Crystal & Symmetry & System & Theory & Mass enhancement by the Gutzwiller approximation & Electronic heat capacity coefficient γ by the Gutzwiller approximation, per formula unit [mJ/(mol K²)] & Root-mean-square local moment along one axis by the Gutzwiller approximation, on the most magnetic site [μB] \\
\hline
ZrMo$_{3}$N$_{4}$ & Pm$\bar{3}$m & bands: pbesol & PBEsol+Gutzwiller & 1.07 & 12.4 & 1.634 \\